Calculated properties

| compound | symmetry | method | remark | bulk modulus [GPa] | measured |
|---|---|---|---|---|---|
| Al3V3N8 | R3 | SevenNet-l3i5 (machine-learned potential) | - | 141 | - |
| ordered GeS$_{1.25}$Se$_{0.75}$ | Cm | SevenNet-l3i5 (machine-learned potential) | - | 40 | - |
| ordered Sc$_{0.5}$Al$_{0.5}$BN$_2$ | Pm | DFT-PBEsol | - | 219 | - |
| intermetallic La$_2$MgIn$_9$ | P-3m1 | PET-OMAD-S (machine-learned potential) | - | 46 | - |
| Pb5S2Se3 | C2/m | PET-OMAD-S (machine-learned potential) | - | 49 | - |
| GeSi$_5$C$_5$Sn | P3m1 | MACE-MPA-0 (machine-learned potential) | - | 147 | - |
| rock-salt NaBr | Fm-3m | DFT-PBEsol | - | 22 | bulk modulus 19.9 GPa (NaCl structure, 298 K, adiabatic) |
| MgCdAlGa3O8 | R3m | MACE-MPA-0+D3(BJ) (machine-learned potential) | - | 167 | - |
| ordered RbBSe$_{0.5}$S$_{2.5}$ | P2$_1$ | PET-MAD-S 1.6+D3(BJ) (machine-learned potential) | - | 22 | - |
| intermetallic LuYOsAg | F-43m | DFT-PBEsol | - | 117 | - |
| Mg2Ga3AlO8 | Cm | SevenNet-0 (machine-learned potential) | - | 164 | - |
| zinc zirconate (ZnZrO$_3$) | R3c | rigid-ion Morse (force field) | - | 180 | - |
| Mg3CdZn2O6 | P3m1 | MACE-MPA-0 (machine-learned potential) | - | 112 | - |
| HfGeSi4N8 | Pm | GFN1-xTB (tight binding) | - | 126 | - |
| Hg$_3$Zn$_3$Se$_5$Te | P3m1 | DFT-PBEsol | - | 53 | - |
| ordered VSn$_{0.25}$Ge$_{0.75}$H | P-6m2 | MACE-MPA-0 (machine-learned potential) | doubtful: it relaxed to a cell whose proportions differ from the given one's by over 8% | 124 | - |